DFT results

Q: What does DFT (PBEsol) give for La3SiC2O9F3 in Amm2?
A: The V/N is 12.8 Å³ per atom.

Task: estimate the r2SCAN meta-GGA result for the (100) surface of CrFe3Ir4 in I4/mmm (7.5 Å film) (remark: doubtful).
Answer: work function Φ 5.03 eV

Q: What does PBEsol+DMFT give for the (0001) face of rhombohedral CoCu4 intermetallic in No. 166 (10.3 Å film)?
A: The largest screened d-shell local moment in the paramagnetic phase is 1.012 μ_B, the largest instantaneous d-shell magnetic moment is 1.649 μ_B and the quasiparticle mass enhancement 1/Z is 2.722.

Q: What does WC give for KRbCoF6 in F-43m (remark: doubtful: the run may have ended in a false, metastable or unconverged electronic or spin state)?
A: The calculated band gap is 0.00 eV.

Task: estimate the r2SCAN meta-GGA result for a neutral indium-site vacancy (5-fold site) in a sheet of In2SSeTe (35-atom cell) (remark: doubtful: the cells may differ in a second way, such as a distortion that only some of them made, so their differences needn't come from the stated change).
Answer: out-of-plane distance between the outermost atoms 6.738 Å, mean radial displacement of the defect's first coordination shell (positive outward) -0.283 Å and largest displacement magnitude among host-lattice atoms 1.709 Å

Task: estimate the r2SCAN meta-GGA result for the (010) face of monoclinic rubidium cadmium zinc sulfide (Rb2CdZn2S4) in No. 12 (5.8 Å film).
Answer: EA 2.96 eV

Task: estimate the DFT (PBEsol) result for the (100) face of monoclinic ordered In0.5Al0.5S in No. 5 (20.0 Å film).
Answer: average nearest-neighbor distance 2.404 Å, extent of the slab's atomic coordinates along the surface normal 19.80 Å and min. internuclear distance 2.244 Å

Q: What does HSE06 hybrid DFT give for the (001) face of cubic manganese diantimonide in No. 205 (6.5 Å film) (remark: doubtful: it includes the strain energy of another functional's geometry)?
A: The surface formation energy is 0.51 J/m2.